| Crystal | Space group | Method | ħω_p (Drude) [eV] |
|---|---|---|---|
| NiCu6Zn12 | R-3 | r2SCAN+rVV10, from the optical spectrum | 5.77 |